We ran r2SCAN+rVV10 on a shorted capacitor of tetragonal (P4mm) BaTiO3 (001) between Rh-ended RhAl(001) electrodes (16 cation planes thick, ending in TiO2 below and BaO above, CsCl-type RhAl strained to fit the film, abrupt single-domain model, polarized toward the top interface, reached by spontaneous reversal from the opposite polarity, planes counted from the interface that the polarization points away from) (remark: not checked against measurements; the electrode is strained by up to 5.7%) and found that its average Bader charge of the cations in cation plane 1 is 2.17 e, its average Bader charge of the cations in cation plane 2 is 1.57 e, its average Bader charge of the cations in cation plane 3 is 2.28 e, its average Bader charge of the cations in cation plane 4 is 1.56 e, its average Bader charge of the cations in cation plane 5 is 2.29 e and its average Bader charge of the cations in cation plane 6 is 1.56 e. When a ferroelectric Pca2_1 Hf0.5Zr0.5O2(111) film sandwiched between Ru(0001) electrodes under short-circuit conditions (6 cation planes thick, ordered alloy, hcp Ru strained to fit the film, abrupt single-domain model, polarization counted from cubic fluorite, with 1/2 O added and 1/2 H added for each outermost cation at its top interface, polarized away from the top interface, planes counted from the interface that the polarization points away from) is calculated with r2SCAN+rVV10 (remark: not checked against measurements), the average Bader charge of the cations in cation plane 1 is 2.65 e, the average Bader charge of the cations in cation plane 2 is 2.67 e, the average Bader charge of the cations in cation plane 3 is 2.67 e, the average Bader charge of the cations in cation plane 4 is 2.67 e, the average Bader charge of the cations in cation plane 5 is 2.67 e and the average Bader charge of the cations in cation plane 6 is 2.53 e.